Calculated properties

Compound  Symmetry  System  Theory  Result
Zr₄C₂TeSe(112̄0)  No. 187  slab thickness = 6.9 Å  r2SCAN  calculated band gap 0.00 eV
MgZnS2  Pnma  (010) surface, 5.5 Å film  PBEsol  ionization energy 5.62 eV
ZrWMoN₂  No. 9  neutral Zr monovacancy, supercell size: 30 atoms  PBEsol  density of states within about 0.4 eV of the Fermi level 0.421 states/eV per atom
In₅CN₄  No. 87  -  r2SCAN  reflectance at 589 nm 17.43 %; refractive index at 589 nm 2.325; extinction coefficient at 589 nm 0.455; refractive index at 193 nm 1.488; extinction coefficient at 193 nm 2.244